First-principles data

Q: What does ωB97X-D3(BJ) give for gaseous BCl2(OH)⁺ (doublet, cation of: dichloro(hydroxy)borane)?
A: The net Hirshfeld charge on the B atom is 0.33 e, the least positive Hirshfeld charge at a single Cl center is 0.27 e, the most positive Hirshfeld charge on a single Cl atom is 0.32 e, the sum of Hirshfeld atomic charges over the OH ligand is 0.08 e, the unpaired spin population on boron from Hirshfeld analysis is 0.02 and the lowest Hirshfeld spin population (Nα − Nβ) on one Cl atom is 0.46.

Task: estimate the ωB97X-D3(BJ) result for gaseous BBr3(NCMe)⁺ (doublet, cation of: (acetonitrile)tribromoboron).
Answer: net Hirshfeld charge on the B atom 0.10 e, least positive Hirshfeld charge at a single Br center 0.00 e, most positive Hirshfeld charge on a single Br atom 0.19 e, Hirshfeld charge on the acetonitrile ligand 0.52 e, unpaired spin population on boron from Hirshfeld analysis 0.02 and lowest Hirshfeld spin population (Nα − Nβ) on one Br atom 0.00

Q: What does ωB97X-D3(BJ) give for gaseous BH2(NHtBu)⁺ (doublet, cation of: (tert-butylamino)borane)?
A: The net Hirshfeld charge on the B atom is 0.30 e, the partial charge (Hirshfeld) per terminal H on the central B is 0.01 e, the Hirshfeld charge on the tert-butylamido ligand is 0.69 e, the unpaired spin population on boron from Hirshfeld analysis is 0.07, the spin population (Hirshfeld) of each terminal hydrogen attached to the central boron is 0.04 and the Hirshfeld spin population on the tert-butylamido ligand is 0.84.

Task: estimate the ωB97X-D3(BJ) result for gaseous B(NCO)3⁺ (doublet, cation of: tris(isocyanato)borane).
Answer: net Hirshfeld charge on the B atom 0.39 e, least positive Hirshfeld charge on one isocyanato ligand 0.06 e, most positive Hirshfeld charge on one isocyanato ligand 0.30 e, unpaired spin population on boron from Hirshfeld analysis 0.01, lowest Hirshfeld spin population on one isocyanato ligand 0.01 and highest Hirshfeld spin population on one isocyanato ligand 0.54

Task: estimate the ωB97X-D3(BJ) result for gaseous BH3(OMe2)⁻ (doublet, in loosely held pieces, anion of: (dimethyl ether)trihydridoboron) (remark: the ion is at best metastable).
Answer: net Hirshfeld charge on the B atom -0.44 e and unpaired spin population on boron from Hirshfeld analysis 0.77

Task: estimate the ωB97X-D3(BJ) result for gaseous BH2(OSiMe3) (name: (trimethylsiloxy)borane).
Answer: net Hirshfeld charge on the B atom 0.20 e, partial charge (Hirshfeld) per terminal H on the central B -0.07 e and Hirshfeld charge on the trimethylsiloxo ligand -0.06 e

Task: estimate the ωB97X-D3(BJ) result for gaseous BHCl⁺ (singlet, cation of: chlorohydridoboron).
Answer: net Hirshfeld charge on the B atom 0.56 e, net Hirshfeld charge on the H atom 0.09 e and net Hirshfeld charge on the Cl atom 0.34 e

Task: estimate the ωB97X-D3(BJ) result for gaseous BMe2(NCO) (name: (isocyanato)dimethylborane).
Answer: net Hirshfeld charge on the B atom 0.24 e, Hirshfeld group charge of each methyl ligand -0.05 e and Hirshfeld charge on the isocyanato ligand -0.15 e